Computed values

At the rev-vdW-DF2 level, the (211) face of NiSi2 (Fm-3m) (remark: not checked against measurements) shows a work function of 4.99 eV. Experiment gives NiSi2 (Fm-3m) a work function of 5.03 eV.